Relaxed structures from a DFT study of the gas-phase protolysis Al(CH3)3 + CH3CH2OH → Al(CH3CH2O)(CH3)2 + CH4

They can include metastable forms and fragments. Learned potentials proposed many of the starting structures.

The reactants' complex (1 Al, 5 C, 15 H and 1 O atoms, singlet), relaxed in ωB97X-D3(BJ):
22
pbc="F F F"
Al -0.909 0.644 -0.094
C 0.635 1.88 -0.06
H 1.254 1.835 -0.974
H 0.279 2.923 0.021
H 1.307 1.723 0.804
C -1.899 0.504 -1.797
H -2.623 -0.331 -1.808
H -1.238 0.382 -2.675
H -2.484 1.422 -1.987
C -1.889 0.443 1.605
H -1.223 0.262 2.468
H -2.456 1.361 1.844
H -2.62 -0.384 1.577
C 2.43 -1.283 -0.045
H 3.249 -1.578 0.63
H 2.547 -0.219 -0.294
H 2.529 -1.879 -0.967
C 1.096 -1.535 0.629
H 0.967 -2.595 0.901
H 0.981 -0.932 1.54
O -0.019 -1.153 -0.209
H 0.085 -1.49 -1.108
